First-principles data

- tetragonal Pt4RhTa5(1 0 1) surface (space group P4/mmm, #123), 11.1 Å thick film: HSE06 hybrid DFT DOS within ~0.2 eV of E_F 0.648 states/eV per atom
- tetragonal NbTi(1 1 0) surface (space group P4/mmm, #123), 9.7 Å thick film: vdW-DF-cx vacuum work function 4.75 eV
- Cu3SbSe4 (space group P-43m), As substituting for Sb, 1 in 4: TASK DOS within ~0.4 eV of E_F 0.382 states/eV per atom
- ReZrS4, neutral rhenium-on-zirconium antisite defect (Re_Zr) in a sheet, 36-atom supercell, elemental reference states: r2SCAN meta-GGA formation enthalpy 2.22 eV